Computed values

In8P7As (Fmm2), +2% biaxial strain in the (001) plane, other dimensions held
functional: DFT (PBEsol)
mean distance to the nearest neighbour: 2.584 Å
shortest distance from In to its first shell of neighbours: 2.577 Å
longest distance from In to its first shell of neighbours: 2.655 Å

O9 Sr3 Ti2 Zr1 (#123), on the lattice of Ba3ZrTi2O9
functional: DFT (PBEsol)
mean distance to the nearest neighbour: 2.157 Å
mean distance from the Sr site to its 12 nearest neighbours: 2.871 Å

RuFeBr6, sheet, +1.6% biaxial strain in its plane
functional: DFT (PBEsol)
remark: doubtful
mean distance to the nearest neighbour: 2.479 Å
height between the outermost atoms: 2.810 Å
shortest distance from Br to its first shell of neighbours: 2.473 Å
longest distance from Br to its first shell of neighbours: 2.525 Å

MgZnO2 (P-4m2), +5.4% shear strain between [110] and [001]
functional: DFT (PBEsol)
mean distance to the nearest neighbour: 1.966 Å
shortest distance from Mg to its first shell of neighbours: 1.961 Å
longest distance from Mg to its first shell of neighbours: 1.990 Å

B2 N1 P1 (#187), on the lattice of B2NAs
functional: rev-vdW-DF2
mean distance to the nearest neighbour: 1.764 Å
mean distance from the P site to its 3 nearest neighbours: 1.764 Å

ordered In$_{0.8}$Ga$_{0.2}$Sb (#44), +3.6% shear strain between [010] and [100]
functional: DFT (PBEsol)
mean distance to the nearest neighbour: 2.754 Å
shortest distance from Ga to its first shell of neighbours: 2.656 Å
longest distance from Ga to its first shell of neighbours: 2.703 Å

B1 C1 Fe1 (#186), on the lattice of OsBC
functional: DFT (PBE)
mean distance to the nearest neighbour: 1.770 Å
mean distance from the Fe site to its 14 nearest neighbours: 2.544 Å

FeCoB2 (Pmn21), +3% biaxial strain in the (001) plane, other dimensions held
functional: DFT (PBEsol)
mean distance to the nearest neighbour: 1.977 Å
shortest distance from B to its first shell of neighbours: 1.844 Å
longest distance from B to its first shell of neighbours: 1.844 Å

C4 Mo1 Si3 (#156), +4.5% shear strain between [11-20] and [1-100]
functional: DFT (PBEsol)
mean distance to the nearest neighbour: 1.890 Å
shortest distance from Si to its first shell of neighbours: 1.871 Å
longest distance from Si to its first shell of neighbours: 1.918 Å

C1 Ti1 (#225), on the lattice of HfC
functional: DFT (PBE)
mean distance to the nearest neighbour: 2.326 Å
mean distance from the Ti site to its 6 nearest neighbours: 2.326 Å

C1 Ce1 Mo2 Si2 (#123), +1.5% biaxial strain in the (110) plane, other dimensions held
functional: DFT (PBEsol)
mean distance to the nearest neighbour: 2.294 Å
shortest distance from Mo to its first shell of neighbours: 2.107 Å
longest distance from Mo to its first shell of neighbours: 2.107 Å

Li2SbVO6 (R-3), on the lattice of Li2SbNbO6
functional: DFT (PBEsol)
mean distance to the nearest neighbour: 1.940 Å
mean distance from the V site to its 6 nearest neighbours: 1.899 Å